{"compound": "Al", "space_group": "#63", "method": "PW91", "remark": "doubtful: it includes the strain energy of another functional's geometry", "E − E_fcc [meV per atom]": 70.73}